Compound; Space group; measured; Theory; Formation energy from the elements [eV atom⁻¹]
Zn₂Ni₃O₈; C2/m; -; r2SCAN+U; -1.04
PtTe4; R-3m; -; r2SCAN+rVV10; -0.11
Ni₃ZnAl₂; P4/mmm; -; DFT (r2SCAN); -0.54
ScZrTi; P-6m2; -; r2SCAN+rVV10; 0.07
LiAlSiAs₂; R3m; -; DFT (r2SCAN); -0.43
Cs₃CdGaTe₄; P2₁2₁2₁; -; hybrid DFT (HSE06); -0.95
Cd₂Si₂AsP₃; C2; -; DFT (r2SCAN); -0.27
Zn(N3)2; C2; Zn(N3)2 (phase not stated): formation enthalpy = 52 kcal/mol, or 0.322 eV/atom (298.15 K); hybrid DFT (HSE06); 0.47
Ba₂MgH₂O₂; I4/mmm; -; hybrid DFT (HSE06); -1.77
CoVO₄; I4₁md; -; r2SCAN+U; -1.77
Zr₂TaNb₆Pb; P4/mmm; -; DFT (PBEsol); -0.02
LiFe₃Te₄; P-43m; -; DFT (r2SCAN); -0.20
Co2Al2Si; P-3m1; -; DFT (r2SCAN); -0.45
Sc₃ZrH₄S₂; P3m1; -; DFT (PBEsol); -1.22
Cu₂In₂TiS₄; P4₂/mcm; -; r2SCAN+rVV10; -0.72
Si-I; -; -; DFT (r2SCAN); 0.00